4H-ZnS [No. 186], +1% uniaxial strain along [11-20]; LDA; total energy per atom referenced to zero strain 0.591 meV atom⁻¹; σ_uniaxial (tensile > 0) 0.996 GPa